Simulation summary

We ran G0W0@ωB97X-D3(BJ)//ωB97X-D3(BJ) on gaseous GaCl3(NMe3) (name: trichloro(trimethylamine)gallium) (remark: not checked against measurements) and found that its vertical ionization energy from occupied level 14 (counted from the HOMO, degenerate levels as one) is 24.1 eV, its vertical ionization energy from occupied level 15 (counted from the HOMO, degenerate levels as one) is 24.2 eV, its vertical ionization energy from occupied level 16 (counted from the HOMO, degenerate levels as one) is 24.6 eV, its vertical ionization energy from occupied level 17 (counted from the HOMO, degenerate levels as one) is 26.9 eV, its vertical ionization energy from occupied level 18 (counted from the HOMO, degenerate levels as one) is 27.0 eV and its vertical ionization energy from occupied level 19 (counted from the HOMO, degenerate levels as one) is 30.5 eV.
We ran PBEsol on HSE06 geometries on carbon at the oxygen position complexed with magnesium at the hafnium position in monoclinic hafnium dioxide (charge -1, spin 1/2, on the O site with 3 Hf at a mean 2.08 Å, about C1 symmetry, nucleus: Hf with 7 O at 2.03 to 2.23 Å, 3.08 Å from the atom with the most spin) (remark: this charge is never the stable one) and found that its net spin within the atom's Voronoi cell is 0.016 electrons.
We ran r2SCAN+rVV10 on interstitial oxygen close to the interface of a-HfO2 on 1L MoS2 (3.7 Å into the amorphous HfO2 from interface 2, bonded to 1 Hf + 1 O at charge +1, bonded to 3 Hf at charge -2) (remark: one site in one model; the defect moves or rebonds away from this site; not converged with the cell's size; its depth differs with its charge; the same calculation in HSE06 missed its lab check) and found that its effective correlation energy U for defect charge q = 0 is 2.04 eV and its effective correlation energy U for defect charge q = -1 is -0.97 eV.
When a •N≡Si2Ga dangling bond with an added H, near the interface of Si3N4 on polar-face GaN (1.3 Å into the amorphous Si3N4 from interface 1, the Ga face, (0001), of GaN against Si3N4) is calculated with HISS (remark: one site in one model; a lower structure may be missing; a form with H as a separate proton is probably lower; not checked against measurements), the E_bind(H) (relative to the isolated atom, εF at the VBM of GaN, positive if exothermic) is 3.41 eV.
We ran PBEsol on HSE06 geometries on an N vacancy (charge 0; spin moment 1 μB; 6.2 Å into the amorphous Si3N4 from the interface; nearest its centre are N at 1.0 Å, Si at 1.9 Å and Si at 2.1 Å) in a stack of SiO2-covered Si3N4 (remark: atoms' shifts narrowly missed their lab check; one small model of the interface) and found that its defect-induced N 1s BE shift in the initial-state approximation (one atom, 1.0 Å from the defect center) is -0.09 eV, its defect-induced Si 2p BE shift in the initial-state approximation (one atom, 1.9 Å from the defect center) is -0.41 eV, its defect-induced Si 2p BE shift in the initial-state approximation (one atom, 2.1 Å from the defect center) is -0.39 eV, its defect-induced Si 2p BE shift in the initial-state approximation (one atom, 2.3 Å from the defect center) is -0.69 eV, its defect-induced N 1s BE shift in the initial-state approximation (one atom, 2.3 Å from the defect center) is 0.55 eV and its defect-induced N 1s BE shift in the initial-state approximation (one atom, 2.9 Å from the defect center) is -0.27 eV.
When an extra P atom in amorphous Ru70Ta30 (relaxed from the largest voids, mean over sites) is calculated with r²SCAN (remark: not checked against measurements; a learned potential made the glass), the formation energy in the P-rich limit (bulk P reference) is -1.66 eV and the solution energy at the transition state of the lowest-barrier hop (bulk P reference) is -0.54 eV.
We ran harmonic transition-state theory on optB88-vdW//rev-vdW-DF2 on MoF5* dissociation to MoF4* + F* on CO/Mo(110) with 10.7 CO species/nm² (1.12 nm² cell) (remark: the same calculation in rev-vdW-DF2 missed its lab check on clean surfaces' barriers; may be too fast, as any rise to the separated fragments isn't counted) and found that its log10 k_fwd (s⁻¹) at 200 °C is 10.2, its log10 k_fwd (s⁻¹) at 300 °C is 10.6 and its log10 k_fwd (s⁻¹) at 400 °C is 10.9.
We ran DD-RSH-CAM on calcium at the cadmium position in zinc blende cadmium(II) sulfide in #216 and found that its distance between Ca and its nearest neighbor S in the +2 charge state is 2.60 Å and its distance of the Ca atom from the lattice site, charge +2 is 0.71 Å.